crystal	symmetry	case	method	specific surface energy [J m⁻²]
CaBeTe2	I-42d	(110) surface	DFT-r2SCAN	0.28